compound; space group; method; remark; alloy formation enthalpy from the Cm parent compounds Sb2Ga2SSe5 and Sb2Ga2STe5 [meV/atom]
Sb2Ga2STeSe4; Cm; r2SCAN+D3(BJ); doubtful: the cell and its end members may not have kept one structure; 7.672